Simulation summary

Formula & Symmetry & Functional & Remark & Formation energy per atom [eV per atom] \\
\hline
Ba2Ir3O9 & I23 & TM & doubtful: it includes the strain energy of another functional's geometry & -1.48 \\